Calculated properties

Ga2AsSb (Pmn21), Al_Ga (next to 1 As and 3 Sb), 1 out of 16 by BEEF-vdW -> calculated ε(lowest unoccupied) − ε(highest occupied) 0.023 eV
skippenite (Bi2Se2Te) (R-3m), Lu substituting for Bi, 7.14% Lu by HISS+SOC (remark: doubtful) -> calculated ε(lowest unoccupied) − ε(highest occupied) 0.680 eV
Pb2Sn4S3Se3 (P2/m), Ga_Sn (site 1 of 2), 1 out of 8 by DFT (r2SCAN) -> calculated ε(lowest unoccupied) − ε(highest occupied) 0.000 eV
InGa5P2As4 (Pmm2), neutral As vacancy (site 4 of 4), 24-atom cell by DFT (PBEsol) -> calculated ε(lowest unoccupied) − ε(highest occupied) 0.000 eV
Co3C2Se2O10 (C2/m), Fe_Co (site 1 of 2), 1 out of 6 by hybrid DFT (HSE06) -> calculated ε(lowest unoccupied) − ε(highest occupied) 2.714 eV, total magnetization of the cell 19 μB, largest local magnetic moment (spin contribution) 3.596 μB
InGa5As3Sb3 (Pmm2), neutral As vacancy (site 3 of 3), 24-atom cell by MS0 -> calculated ε(lowest unoccupied) − ε(highest occupied) 0.000 eV
K2Li2RhO4 (C2/m) by SCAN (remark: doubtful: the k-points may have missed a band edge, or a crossing of bands) -> calculated ε(lowest unoccupied) − ε(highest occupied) 0.016 eV
Sr4AuN2I (R-3m), V_Au^{0}, supercell size: 32 atoms by hybrid DFT (HSE06) (remark: doubtful) -> calculated ε(lowest unoccupied) − ε(highest occupied) 0.313 eV